With GGA-PBE, we obtain for ScGa₃Al₂N₆ [Cm] a calculated widest gap near the Fermi level of 2.624 eV and a calculated gap between filled and empty levels of 2.624 eV.
Calculations on WCrN₂ [R3] with r²SCAN yield a density of states within about 0.4 eV of the Fermi level of 0.644 states/eV per atom.
With GGA-PBE, we obtain for the FeB-type titanium monosilicide (001) surface (9.9 Å thick film) a density of states within about 0.2 eV of the Fermi level of 0.842 states/eV per atom.
With GGA-PBE, we obtain for a (100) film of HfTiSi2 (about 7 Å thick (on the ordered crystal's own axes), with Nb for the outermost Ti) a mean distance to the nearest neighbour of 2.501 Å, a height between the outermost atoms of 5.825 Å and a distance from a replaced site to the nearest atom of the rest of the film of 2.497 Å.
With r²SCAN, we obtain for the (0001) surface of hcp Rh [P63/mmc] (10.8 Å film) (remark: doubtful: it includes the strain energy of another functional's geometry) a surface energy of 2.1 J/m2.
With HSE, we obtain for the zircon-type lanthanum orthovanadate (110) surface (7.9 Å thick film) a calculated smallest direct gap of 4.370 eV.
Calculations on a neutral Ge vacancy (site 1 of 2) in 4H-germanium (32-atom cell, chemical potentials of the pure elements) with Tersoff (force field) yield a formation energy of 3.6 eV.
Calculations on the LiMgPdSn-type VFeCoAl (110) surface (8.0 Å thick film) with r²SCAN (remark: doubtful: it includes the strain energy of another functional's geometry) yield a surface energy of 2.6 J/m2.
With GGA-PBEsol, we obtain for Sc2AlInN4 [Pmm2] a highest zone-centre vibration of the computed cell of 659.3 cm⁻¹.
Calculations on the C₃Si (11-20) surface [R3m] (4.3 Å thick film) with GGA-PBE yield an electron affinity of 4.2 eV.
With GGA-PBE, we obtain for Sn₂GeSi₂₁ [Cmm2] a volume of 23 Å³/atom.
With GGA-PBE, we obtain for a (11-20)-oriented film of PtCu (thickness ≈ 10 Å, indexed as {110} in the underlying cubic cell, Co substituted for the outermost Cu) (remark: doubtful) a density of states within about 0.2 eV of the Fermi level of 1.015 states/eV per atom.